Simulation summary

manganese diffusion along the CSL heterointerface of Cu(111) and Mo(110), surface cell ratio 10:8, misorientation 5.3°, Mo strain ε1 = 0.3%, ε2 = -1.7% by DFT-r2SCAN (remark: this method missed its lab check; an idealized interface) -> migration barrier of the pair of substitutional Mn and a vacancy on Cu sites (along [-101]) 0.91 eV, migration barrier of the pair of substitutional Mn and a vacancy on Cu sites (along [1-21]) 0.83 eV